Calculated properties

Task: estimate the rVV10 result for a neutral Te vacancy (next to 3 Pt) in TiPtTe4 in P-3m1 (24-atom cell, from the pure elements).
Answer: defect formation energy 1.6 eV

Task: estimate the DFT (r2SCAN) result for the neutral Ga_As defect (next to 1 Al and 3 Ga) in Ga2Al4As3Sb3 in P3m1, no. 156 (vs. pure elements, 48 atoms/cell).
Answer: defect formation energy 2.3 eV

Q: What does hybrid DFT (HSE06) give for the neutral V_Sn defect (site 1 of 3) in Sn3Si4C3 in Cm, no. 8 (vs. pure elements, 30 atoms/cell) (remark: doubtful: it includes the strain energy of another functional's geometry)?
A: The defect formation energy is -1.0 eV.

Q: What does PET-OMat-S (machine-learned potential) give for a neutral Sn-on-Ge antisite (site 6 of 6) in SnGe3 in C2/m (32-atom cell, Sn-rich)?
A: The defect formation energy is 0.2 eV.

Task: estimate the PET-OMat-S (machine-learned potential) result for the neutral S_Te defect in Hf3Zr2S8Te2 in P-3m1, no. 164 (vs. pure elements, 45 atoms/cell) (remark: doubtful: it includes the strain energy of another functional's geometry).
Answer: defect formation energy -1.1 eV

Q: What does hybrid DFT (HSE06) give for the neutral K_i defect in potassium hexabromoiridate(IV) in Fm-3m, no. 225 (vs. pure elements, 36 atoms/cell) (remark: doubtful: it includes the strain energy of another functional's geometry)?
A: The defect formation energy is -3.4 eV.

Task: estimate the AM05 result for the neutral As_i defect in scandium arsenide in P6_3/mmc, no. 194 (supercell of 32 atoms, under scandium-rich conditions) (remark: doubtful: it includes the strain energy of another functional's geometry).
Answer: defect formation energy 4.2 eV

Q: What does r²SCAN+D3(BJ) give for the neutral V_Rh defect in RhPt2 in I4/mmm, no. 139 (supercell of 27 atoms, under platinum-rich conditions)?
A: The defect formation energy is 0.8 eV.

Task: estimate the DFT (LDA) result for the neutral H_i defect in Sc2Pt9Zn in P4/mmm, no. 123 (vs. pure elements, 24 atoms/cell) (remark: doubtful: it includes the strain energy of another functional's geometry).
Answer: defect formation energy -0.1 eV

Q: What does r²SCAN+D4 give for the neutral Li_i defect in Cd2HgZn3S6 in P3m1, no. 156 (vs. pure elements, 36 atoms/cell) (remark: doubtful)?
A: The defect formation energy is 0.0 eV.

Q: What does SevenNet-0 (machine-learned potential) give for a neutral Al vacancy (5-fold site) in La2Pd4InAl3 in C222 (30-atom cell, from the pure elements) (remark: doubtful: it relaxed to a cell whose proportions differ from the given one's by over 8%)?
A: The defect formation energy is 1.6 eV.

Task: estimate the hybrid DFT (HSE06) result for the neutral Sb_As defect (site 3 of 5) in Ga2Al6As5Sb3 in Cm, no. 8 (vs. pure elements, 48 atoms/cell) (remark: doubtful: it includes the strain energy of another functional's geometry).
Answer: defect formation energy 0.7 eV

Q: What does DFT (PBEsol) give for the neutral Va_V defect in VMnGa in I4mm, no. 107 (vs. pure elements, 27 atoms/cell)?
A: The defect formation energy is 1.8 eV.

Task: estimate the PET-OMAD-S (machine-learned potential) result for a neutral C vacancy (site 1 of 5) in Hf2Zr2MoC5 in R3m (30-atom cell, from the pure elements).
Answer: defect formation energy 1.1 eV

Task: estimate the rVV10 result for the neutral H_i defect in Ca2PbI6 in P-31m, no. 162 (vs. pure elements, 27 atoms/cell).
Answer: defect formation energy 2.0 eV

Task: estimate the DFT (r2SCAN) result for the neutral V_Al defect (site 2 of 3) in PtCuAl6 in Pmmm, no. 47 (vs. pure elements, 32 atoms/cell).
Answer: defect formation energy 1.2 eV

Task: estimate the DFT (r2SCAN) result for the neutral V_Ni defect (next to 2 Fe, 2 Mn and 8 Ni) in MnFeNi6 in P4/mmm, no. 123 (vs. pure elements, 32 atoms/cell) (remark: doubtful: it includes the strain energy of another functional's geometry).
Answer: defect formation energy 1.9 eV

Task: estimate the DFT (LDA) result for the neutral V_Si defect (site 9 of 11) in Ge3Si11C2 in P1, no. 1 (vs. pure elements, 32 atoms/cell) (remark: doubtful: it includes the strain energy of another functional's geometry).
Answer: defect formation energy 1.9 eV

Task: estimate the DFT (r2SCAN) result for the neutral I_i defect in SrHOI in P6_3mc, no. 186 (vs. pure elements, 32 atoms/cell).
Answer: defect formation energy 2.1 eV

Task: estimate the DFT (r2SCAN) result for a neutral Te interstitial in MgCd5Te6 in R3 (24-atom cell, from the pure elements).
Answer: defect formation energy 1.6 eV

Task: estimate the hybrid DFT (HSE06) result for the neutral O_i defect in Sn3Si5 in Pm, no. 6 (supercell of 32 atoms, under tin-rich conditions) (remark: doubtful: it includes the strain energy of another functional's geometry).
Answer: defect formation energy -2.8 eV

Task: estimate the N12 result for the neutral V_Ta defect (site 3 of 7) in Ta13W3 in Amm2, no. 38 (supercell of 32 atoms, under tantalum-rich conditions) (remark: doubtful: it includes the strain energy of another functional's geometry).
Answer: defect formation energy 3.9 eV

Q: What does MACE-MPA-0 (machine-learned potential) give for a neutral In-on-Al antisite in In2GaAlP4 in Pc (32-atom cell, from the pure elements)?
A: The defect formation energy is 0.7 eV.

Task: estimate the PET-OMat-S (machine-learned potential) result for a neutral Pd vacancy (site 4 of 5) in ScVPd14 in P4/mmm (32-atom cell, from the pure elements).
Answer: defect formation energy 1.5 eV